Simulation summary

With the RPA on the rivals' mixture (on r2SCAN's orbitals), we obtain for Ag2O3 (space group Fdd2) an E_RPA(compound) − E_RPA(competing phases) of 113 meV per atom.
With the RPA on the rivals' mixture (on r2SCAN's orbitals), we obtain for Zr2AlN MAX phase an E_RPA(compound) − E_RPA(competing phases) of 28 meV per atom.
With the RPA on the rivals' mixture (on r2SCAN's orbitals), we obtain for cobalt digermanide (CoGe2) (space group Cmce, no. 64) an E_RPA(compound) − E_RPA(competing phases) of 13 meV per atom.
With the RPA on the rivals' mixture (on r2SCAN's orbitals), we obtain for Ti4C3Se (space group R-3m, no. 166) an E_RPA(compound) − E_RPA(competing phases) of 62 meV per atom.